Simulation summary

## monoclinic Sc$_4$SbS$_2$ (space group P2$_1$/m), neutral vacant Sc site ($\mathrm{Va_{Sc}}$) (4-fold site), 28-site supercell, all Δμ = 0 relative to the elemental phases
HSE results
remark: doubtful: it includes the strain energy of another functional's geometry
E$_f$: 1.4 eV

## GaAl2N3 (space group P31m), neutral Al vacancy (site 2 of 2), 36-atom cell
r²SCAN results
mean radial shift ⟨Δr⟩ of the defect's first neighbours (negative if inward): 0.215 angstrom
maximum atomic displacement in the host lattice: 0.223 angstrom

## monoclinic SnHf$_3$Se$_8$ (space group P2/m), neutral Sn on the Se site ($\mathrm{Sn_{Se}}$) (site 2 of 3), 24-site supercell, all Δμ = 0 relative to the elemental phases
HSE06+D3(BJ) results
remark: doubtful: it includes the strain energy of another functional's geometry
E$_f$: 1.8 eV

## Pt$_5$Co, film, in (110) orientation,, ~8 Å slab cut parallel to {100} of the cubic parent structure, with Fe occupying the outermost Co sites
r²SCAN results
density of states within about 0.2 eV of the Fermi energy: 1.001 states/eV per atom
DOS spin polarization near E$_F$: -9.69 %
largest single-site spin moment (m$_{max}$): 3.447 μ_B

## tetragonal CoCaF$_4$ (space group I4$_1$/a), (001) surface, 8.2 Å thick film
HSE results
E$_{surf}$: 0.5 J m-2

## BaSrMgAs2 (space group Cmc21), (010) surface, 17.3 Å film
GW (G₀W₀@r2SCAN) results
calculated bandgap energy: 1.8 eV

## Ti$_3$Te, film, in (111) orientation,, about 7 Å thick, with hafnium in place of the outermost titanium
HSEsol+SOC results
remark: doubtful
electron affinity (EA): 4.0 eV

## tetragonal InAgS$_2$, Bi on the S site ($\mathrm{Bi_{S}}$), 1 out of 16
r2SCAN+D4 results
total magnetization of the cell: 1 μ_B
largest single-site spin moment (m$_{max}$): 0.313 μ_B

## monoclinic Sr$_5$N$_2$S$_2$ (space group C2/m), (110) surface, 13.4 Å thick film
HISS results
calculated bandgap energy: 1.8 eV

## orthorhombic InSc$_3$Y$_2$N$_6$ (space group Pmm2), neutral vacant Y site ($\mathrm{Va_{Y}}$) (site 1 of 2), supercell of 24 atoms
SCAN0 results
remark: doubtful: the moment doesn't fit the electron count, so bands are partly filled on this k-mesh
calculated maximum gap around the Fermi energy: 0.743 eV
calculated E$_{LUMO}$ − E$_{HOMO}$: 0.000 eV
total magnetization of the cell: 2.5 μ_B
largest single-site spin moment (m$_{max}$): 0.488 μ_B

## tetragonal AlCuAgTi (space group P4mm)
EAM (force field) results
remark: without LO-TO splitting
ω$_{max}$(Γ): 271 cm^-1

## tetragonal Pt$_4$Si (space group P4/nmm), (100) surface, 3.9 Å thick film
GGA-PBEsol results
WF: 5.3 eV

## monoclinic Sn$_2$SrCs$_2$Se$_4$ (space group C2/m)
SG4 results
lowest ω$_{opt}$(Γ) (< 0 if imaginary): 29.88 cm^-1

## tetragonal ordered Hf$_{1.5}$Zr$_{0.5}$Rh (space group P4/mmm), neutral Zr on the Hf site ($\mathrm{Zr_{Hf}}$) (13-fold site), 24-site supercell, all Δμ = 0 relative to the elemental phases
r2SCAN+SOC results
remark: doubtful: it includes the strain energy of another functional's geometry
E$_f$: 0.0 eV

## monoclinic MnV$_{10}$ (space group C2/m), (001) surface, 4.9 Å thick film
r²SCAN results
remark: doubtful
density of states within about 0.2 eV of the Fermi energy: 0.771 states/eV per atom
DOS spin polarization near E$_F$: -8.96 %
largest single-site spin moment (m$_{max}$): 2.260 μ_B

## monoclinic CaSrBa$_2$Se$_4$ (space group P2/m), neutral Ba self-interstitial ($\mathrm{Ba_{i}}$), supercell of 32 atoms
r²SCAN results
remark: doubtful: the moment doesn't fit the electron count, so bands are partly filled on this k-mesh
total magnetization of the cell: 0.822 μ_B
largest single-site spin moment (m$_{max}$): 0.127 μ_B

## monoclinic Pt$_2$RbSe$_2$S (space group C2/m)
DFT-LDA results
remark: doubtful: it includes the strain energy of another functional's geometry
E$_{mix}$ (ref. RbPt$_2$Se$_3$ and RbPt$_2$S$_3$, both R$\bar{3}$m): -1.616 meV atom⁻¹

## tetragonal AgPd$_3$Hf$_2$ (space group P4mm), (110) surface, 9.7 Å thick film
GGA-PBEsol results
E$_{surf}$: 1.7 J m-2

## tetragonal Cu$_2$Sr$_5$O$_8$ (space group I4/mmm), neutral N at an interstitial site ($\mathrm{N_{i}}$), 45-site supercell, all Δμ = 0 relative to the elemental phases
r²SCAN results
E$_f$: 2.9 eV

## MgZr2In (space group P4/mmm), Ga substituting for In, 1 in 8
r²SCAN results
density of states within about 0.4 eV of the Fermi energy: 0.773 states/eV per atom

## monoclinic CuHf$_2$Ge$_2$ (space group C2/m), (010) surface, 5.7 Å thick film
r²SCAN results
WF: 4.2 eV

## CaBi2ZrO6 (space group R3), Sn substituting for Bi (site 2 of 2), 1 in 8
r2SCAN+D3(BJ) results
total magnetization of the cell: 1 μ_B
largest single-site spin moment (m$_{max}$): 0.199 μ_B

## monoclinic Al$_2$Cs$_2$P$_2$S (space group C2/m), (010) surface, 5.9 Å thick film
PET-OMAD-S (machine-learned potential) results
E$_{surf}$: 0.5 J m-2

## trigonal Mo$_2$C (space group P$\bar{3}$1m), (10$\bar{1}$0) surface, 18.0 Å thick film
GGA-PBEsol results
E$_{surf}$: 3.4 J m-2

## cubic CaSrSi (space group F$\bar{4}$3m), (110) surface, 5.2 Å thick film
MS-PBEl results
remark: doubtful: it includes the strain energy of another functional's geometry
E$_{surf}$: 0.6 J m-2

## Mo2SSe2Te (space group R3m), neutral Mo-on-Te antisite, 24-atom cell, from the pure elements
HSE results
remark: doubtful: it includes the strain energy of another functional's geometry
E$_f$: 3.9 eV

## 4Hb-TaSe$_2$, Ti on the Ta site ($\mathrm{Ti_{Ta}}$) (site 2 of 2), 1 out of 12
rVV10 results
average bond length at the dopant site (6 nearest neighbors): 2.623 angstrom

## Sr5Si4 (space group C2/m), (010) surface, 9.6 Å film
DFT-LDA results
WF: 2.0 eV

## monoclinic Bi$_3$SeS$_3$ (space group P2$_1$/m), (010) surface, 7.7 Å thick film
rev-vdW-DF2 results
VBM depth below vacuum: 4.7 eV

## hexagonal Ca$_2$NI (space group P6$_3$/mmc), Sr on the Ca site ($\mathrm{Sr_{Ca}}$), 1 out of 16
DD-r2SCANH results
calculated maximum gap around the Fermi energy: 4.013 eV
calculated E$_{LUMO}$ − E$_{HOMO}$: 4.013 eV

## rhombohedral SrLi$_4$As$_2$ (space group R$\bar{3}$m), (11$\bar{2}$0) surface, 6.6 Å thick film
r²SCAN results
electron affinity (EA): 3.0 eV

## orthorhombic InZn$_2$Mg$_5$ (space group Fmmm)
GGA-PBEsol results
density of states within about 0.4 eV of the Fermi energy: 0.373 states/eV per atom